Calculations on the band of the antisymmetric N-H stretch of weakly hydrogen-bonded NH2 bonded to Si (7 modes per cell) at the reacting site before the step N-H* + MoCl5 → N-MoCl4* + HCl on β-Si₃N₄(0001) surface terminated with 6.0 NH₂ and 6.0 NH per nm² (supercell cross-section 1.5 nm²) with rev-vdW-DF2 (remark: such values missed their lab check in r2SCAN+rVV10) yield a mean harmonic wavenumber weighted by IR intensity of 3491 cm⁻¹.
With LAK on r2SCAN geometries, we obtain for an O atom (bonded to 1 Ga and 3 Zn; 3.22 Å from the defect) at an O vacancy holding two H (charge +2; as one H on metal and a hydroxyl; the missing O was bonded to 2 In, 1 Ga and 1 Zn; nearest metals In at 2.0 Å, Zn at 2.1 Å, Ga at 2.3 Å, In at 2.8 Å and Zn at 3.2 Å) in InGaZnO₄ in the amorphous phase (remark: such values missed their lab check; a learned potential made the glass) a nuclear quadrupole coupling constant C_Q of ¹⁷O of 4.44 MHz.
With r2SCAN+rVV10//rev-vdW-DF2, we obtain for the reaction CH3OH* → CH3* + OH* on Rh(111) precovered with 9.9 CO per nm² (1.01 nm² cell) (remark: not checked against measurements; the slab's lower magnetic state isn't used) a reaction energy with each species adsorbed separately of 0.45 eV.
With r2SCAN+rVV10//rev-vdW-DF2, we obtain for the reaction SiH₃SiH₂* → SiH₃* + SiH₂* on Si-terminated IrSi(011) (axes b < a < c) (remark: not checked against measurements; an adsorbate has partly split) a reaction energy with each species adsorbed separately of -0.84 eV.